ordered Mg0.2Cd0.8Te (space group R3m), (11-20) surface, 4.6 Å slab; hybrid DFT (HSE06); theoretical smallest valence-to-conduction band gap at the same k-point 2.897 eV